First-principles data

Crystal	Space group	Functional	Remark	Pugh's ratio B/G	Longitudinal speed of sound [km/s]	S-wave velocity VS [km/s]	Average elastic wave velocity vm [km/s]	Debye temperature (ΘD) [K]	Theoretical minimum κL [W m⁻¹ K⁻¹]
Zr3TaRu4	R-3m	r2SCAN	metallic, and in good metals electrons carry most of the heat	2.52	5.49	2.80	3.14	364	0.94
Sc5Mg	Cm	r2SCAN	metallic, and in good metals electrons carry most of the heat	1.89	5.67	3.16	3.52	360	0.79
Ba2AgAuAs2	P-6m2	r2SCAN+rVV10	metallic, and in good metals electrons carry most of the heat	1.63	3.74	2.17	2.41	239	0.50
CaLaFeTiO6	Pc	r2SCAN+U	-	1.96	7.59	4.18	4.66	610	1.7
MgAg6Al6	P6/mmm	r2SCAN	metallic, and in good metals electrons carry most of the heat	4.22	4.32	1.83	2.07	239	0.67
orthorhombic strontium stannate	Pnma	r2SCAN	-	1.89	6.58	3.67	4.08	514	1.4
CsMnF4	P4/n	r2SCAN+U	-	2.08	3.95	2.14	2.39	277	0.70
YCuGa	C2/m	r2SCAN	metallic, and in good metals electrons carry most of the heat	1.73	4.87	2.78	3.09	346	0.82